compound; space group; method; remark; total magnetic moment per atom [μB/atom]
Ba2CdWO6; C2/m, no. 12; HSE06; -; 0.00
Ti2NbIn; Fm-3m, no. 225; PBEsol; -; 0.00
PdBr2; C2/c, no. 15; r²SCAN+rVV10; -; 0.00
KCaPt2P2; Imm2, no. 44; r2SCAN; -; 0.00
TaAu4; I4/mmm, no. 139; r2SCAN; -; 0.00
LiSmMnO4; I4mm, no. 107; r2SCAN; 4f moments left out; 0.00
BaBeGeO4; I-4; r2SCAN; -; 0.00
ScF3; P6/mmm; r2SCAN; -; 0.00
Th3PtCd5; P-6, no. 174; r2SCAN; -; 0.00
GeO2; P42/nmc, no. 137; r²SCAN+rVV10; -; 0.00
LiMg4Au5Ge5; Imm2, no. 44; r2SCAN; -; 0.00
Y2MgPd2; P4/mbm, no. 127; PBEsol; -; 0.00